r²SCAN predicts that heavily tin-doped AlSb (F-43m, 1.1×10²¹ dopant atoms/cm³ on 6.25% of the aluminum sites) (neutral dopant superlattice, r2SCAN+rVV10 cell parameters of the undoped host) (remark: not checked against measurements) has an average linear lattice expansion if the cell were free to relax of 0.494 %, a dopant-induced linear strain normalized to dopant density of 4.62 Å3 and a theoretical change in Eg due only to the lattice strain from the dopants of 0.020 eV. r²SCAN gives chlorine-doped α-Ga2O3 (R-3c), 2.08% O-site substitution, 1.3×10²¹ cm⁻³ (periodically doped with neutral impurities, r2SCAN cell parameters from before doping) (remark: not checked against measurements) an average linear lattice expansion if the cell were free to relax of 0.772 %, a c-axis strain εc for an unconstrained cell of 0.818 %, a stress-free strain perpendicular to c of 0.749 %, a dopant-induced linear strain normalized to dopant density of 5.96 Å3 and a theoretical change in Eg due only to the lattice strain from the dopants of -0.258 eV.